Calculated properties

- triclinic Tl$_2$In$_2$ZrTe$_4$ (P-1): DFT-PBEsol excess enthalpy over a mechanical mixture of C2/m Tl$_4$ZrTe$_4$ and C2/m In$_4$ZrTe$_4$ -0.056 meV/atom